Computed values

At the PBEsol level, TiO₂ (titanium dioxide) (space group I4₁/amd, tetragonal) (anatase, shearing (011) planes in the [100] direction, other stresses allowed to relax) (remark: the same calculation in r2SCAN missed its lab check) shows an ideal shear strength (ISS) taken as the first peak in true stress of 7.30 GPa.